Crystal, Case, Method, Remark, Energy of the product minus that of the free molecule plus the empty glass [eV]
hydrogenated amorphous silicon carbonitride (SiCN:H) with 21% H (modelled as Si46N32C26H28), "reaction Si-N + NH3 → Si-NH2 + H-N of one molecule with one Si-N bond, at one 1.79 Å bond picked for a low transition state and for a low product, with the attacked Si bonded to 1 H and 3 N, and the leaving N to 3 Si at angles of 89° and 120° to the bond", PBE0-D3(BJ) on r2SCAN+rVV10 geometries, the same calculation in r2SCAN+rVV10 missed its lab check on reaction energies; the glass is a bond-switching model; this glass's gap and easiest reactions may be those of defects; the molecule falls apart with next to no barrier, -1.21